| Crystal | Space group | Method | Remark | Result |
|---|---|---|---|---|
| Cs2PdH6 | Fm-3m | PET-MAD-S 1.6 (machine-learned potential) | - | mean atomic volume 20.1 A^3/atom |
| Nb2MnFeIr2Al2 | P-4m2 | HISS | doubtful: the cells may be in different spin or electronic states, so their differences needn't come from the stated change | mean density of states in a window of roughly ±0.2 eV centred on EF 0.110 states/eV per atom; spin polarization ratio near the Fermi energy 98.13 %; largest atomic spin magnetic moment 1.857 Bohr magnetons |